harmonic transition-state theory on RPBE//rev-vdW-DF2 predicts that the surface reaction MoOCl4_ads → MoOCl3_ads + Cl_ads on Mo(321) with 10.8 × 10¹⁴ cm⁻² of preadsorbed O (1.11 nm² cell) (remark: the layer rearranges into a higher form than its reference, and a lower one may exist; it may split as it lands; the barrier may be too high, as the path starts above the reactants' lowest state; may be too fast, as any rise to the separated fragments isn't counted) has a 200 °C forward rate constant, log10(k/s⁻¹) of 6.1, a 300 °C forward rate constant, log10(k/s⁻¹) of 7.3 and a 400 °C forward rate constant, log10(k/s⁻¹) of 8.1.
harmonic transition-state theory on optB88-vdW//rev-vdW-DF2 gives the dissociation of adsorbed Al(CH3CH(CH2)CH3)2(Cp) into adsorbed Al(CH3CH(CH2)CH3)2 and adsorbed Cp on Al/Ni-terminated NiAl(110) (remark: the same calculation in rev-vdW-DF2 missed its lab check on barriers; no saddle, as the path falls straight to the products) a 200 °C forward rate constant, log10(k/s⁻¹) of 11.3, a 300 °C forward rate constant, log10(k/s⁻¹) of 11.4, a 400 °C forward rate constant, log10(k/s⁻¹) of 11.5, a log10 kb (s⁻¹ per site, unit coverages) at 300 °C of 6.4 and a log10 of the reactive sticking coefficient at 300 °C of 0.0.
harmonic transition-state theory on rev-vdW-DF2 gives *AlCl2 → *AlCl + *Cl on Al3Ti(110) (Al-terminated) (remark: this method missed its lab check on barriers) a 200 °C forward rate constant, log10(k/s⁻¹) of 8.8, a 300 °C forward rate constant, log10(k/s⁻¹) of 9.5, a 400 °C forward rate constant, log10(k/s⁻¹) of 10.0 and a log10 kb (s⁻¹ per site, unit coverages) at 300 °C of 12.2.
harmonic transition-state theory on r²SCAN+rVV10//rev-vdW-DF2 gives the reaction OH* → H* + O* on Ir(111) (remark: the same calculation in rev-vdW-DF2 missed its lab check on barriers) a 200 °C forward rate constant, log10(k/s⁻¹) of 3.6, a 300 °C forward rate constant, log10(k/s⁻¹) of 5.2, a 400 °C forward rate constant, log10(k/s⁻¹) of 6.4 and a log10 kb (s⁻¹ per site, unit coverages) at 300 °C of 1.8.
harmonic transition-state theory on RPBE//rev-vdW-DF2 gives scission of chemisorbed Co(CH2CHCH) into adsorbed Co and adsorbed CH2CHCH on Si-terminated CoSi2(111) (remark: the barrier may be too low, as DFT didn't follow the whole path) a 200 °C forward rate constant, log10(k/s⁻¹) of 6.5, a 300 °C forward rate constant, log10(k/s⁻¹) of 7.6, a 400 °C forward rate constant, log10(k/s⁻¹) of 8.5 and a log10 kb (s⁻¹ per site, unit coverages) at 300 °C of 9.1.
harmonic transition-state theory on RPBE//rev-vdW-DF2 gives surface decomposition of WOF3* to WOF2* + F* on the Si termination of tetragonal-phase WSi2(112) (remark: no saddle, as the path falls straight to the products) a 200 °C forward rate constant, log10(k/s⁻¹) of 13.0, a 300 °C forward rate constant, log10(k/s⁻¹) of 13.1, a 400 °C forward rate constant, log10(k/s⁻¹) of 13.1 and a log10 kb (s⁻¹ per site, unit coverages) at 300 °C of 9.1.
harmonic transition-state theory on RPBE//rev-vdW-DF2 predicts that *SiH2N(CH3)2 → *SiHN(CH3)2 + *H on the Co/Si-terminated CoSi(100) facet has a 200 °C forward rate constant, log10(k/s⁻¹) of 10.4, a 300 °C forward rate constant, log10(k/s⁻¹) of 11.0, a 400 °C forward rate constant, log10(k/s⁻¹) of 11.4 and a log10 kb (s⁻¹ per site, unit coverages) at 300 °C of 12.9.
harmonic transition-state theory on rev-vdW-DF2 gives the reaction HI* + O* → OH* + I* on Si-terminated PtSi(011) (axes b < a < c) (remark: this method missed its lab check on barriers; the surface itself rearranges) a common logarithm of the rate constant of the forward reaction in s⁻¹ per site, at 200 °C and unit coverages of 12.0, a common logarithm of the rate constant of the forward reaction in s⁻¹ per site, at 300 °C and unit coverages of 11.9, a common logarithm of the rate constant of the forward reaction in s⁻¹ per site, at 400 °C and unit coverages of 11.8 and a log10 kb (s⁻¹ per site, unit coverages) at 300 °C of -7.8.
harmonic transition-state theory on RPBE//rev-vdW-DF2 gives IrI2(ads) → IrI(ads) + I(ads) on Si-terminated IrSi(011) (axes b < a < c) a 200 °C forward rate constant, log10(k/s⁻¹) of 10.1, a 300 °C forward rate constant, log10(k/s⁻¹) of 10.5, a 400 °C forward rate constant, log10(k/s⁻¹) of 10.7 and a log10 kb (s⁻¹ per site, unit coverages) at 300 °C of 9.5.
harmonic transition-state theory on rev-vdW-DF2 gives the reaction cyclo[CH(Si)CHCHCHCH]* → (Cp)* + Si* on Si-terminated Mo3Si(110) (remark: this method missed its lab check on barriers) a 200 °C forward rate constant, log10(k/s⁻¹) of 10.2, a 300 °C forward rate constant, log10(k/s⁻¹) of 10.6, a 400 °C forward rate constant, log10(k/s⁻¹) of 10.8 and a log10 kb (s⁻¹ per site, unit coverages) at 300 °C of 7.1.
harmonic transition-state theory on optB88-vdW//rev-vdW-DF2 predicts that the reaction RuO* → Ru* + O* on Al-terminated RuAl(100) (remark: the same calculation in rev-vdW-DF2 missed its lab check on barriers; the program warned about an electronic state) has a 200 °C forward rate constant, log10(k/s⁻¹) of 7.7, a 300 °C forward rate constant, log10(k/s⁻¹) of 8.7, a 400 °C forward rate constant, log10(k/s⁻¹) of 9.3 and a log10 kb (s⁻¹ per site, unit coverages) at 300 °C of 3.8.
harmonic transition-state theory on rev-vdW-DF2 gives the decomposition of surface-bound CH3O to surface-bound CH3 and oxygen adatom on Rh(211) (remark: this method missed its lab check on barriers) a 200 °C forward rate constant, log10(k/s⁻¹) of -1.7, a 300 °C forward rate constant, log10(k/s⁻¹) of 0.9, a 400 °C forward rate constant, log10(k/s⁻¹) of 2.8 and a log10 kb (s⁻¹ per site, unit coverages) at 300 °C of -2.4.